- Si_Hf near the a-HfO₂/a-SiO₂ interface, 0.3 Å into the amorphous HfO2 from interface 2, at a site bonded to 7 O: TASK (remark: one site in one model; a metastable level in HSE06; the glass itself may hold the carrier; not converged with the cell's size; the same calculation in HSE06 missed its lab check) Et − Ev (0/-1), a-HfO₂ 4.90 eV, Et − Ev (-1/-2), a-HfO₂ 4.83 eV